Computed values

Hf6GaAl (space group P-6m2); MACE-MPA-0 (machine-learned potential); incompressibility: 113 GPa
KFeF6 (space group R-3); DD-r²SCANH; theoretical energy gap: 5.04 eV